Simulation summary

1. InSb (indium(III) antimonide), interstitial nickel atom: r2SCAN+rVV10 Q_Bader(Ni), q = +1 -0.01 e, Q_Bader(Ni), q = 0 -0.14 e
2. CuAu-I Ga0.5Al0.5As, interstitial nickel atom, an ordered alloy: DFT (r2SCAN) Q_Bader(Ni), q = +1 0.03 e, Q_Bader(Ni), q = 0 -0.13 e
3. HfSiO4 (I41/amd), interstitial Ni: DFT (r2SCAN) Q_Bader(Ni), q = +3 1.37 e, Q_Bader(Ni), q = +2 1.21 e, Q_Bader(Ni), q = +1 0.71 e, Q_Bader(Ni), q = 0 0.17 e, Q_Bader(Ni), q = -2 -0.61 e, Q_Bader(Ni), q = -4 -0.86 e
4. alpha-aluminum trifluoride, interstitial nickel atom: DFT (r2SCAN) Q_Bader(Ni), q = -1 -0.51 e